Computed values

| crystal | space group | functional | remark | aggregate shear-wave velocity V_S [km/s] | θ_D from the mean sound velocity [K] | expt. |
|---|---|---|---|---|---|---|
| CdPb | P4/mmm | PBEsol | - | 0.952 | 108.6 | - |
| AlB2N2P | I-4m2 | PBEsol | - | 7.197 | 1124 | - |
| beta-PbF2 | - | PBEsol | doubtful | 1.742 | 226.9 | transverse speed of sound 1.72 km/s (fluorite, polycrystal), Debye temperature 230 K (fluorite, low-temperature limit) |
| ordered Sn0.5Ge0.5 | P-3m1 | PBEsol | - | 1.947 | 212.1 | - |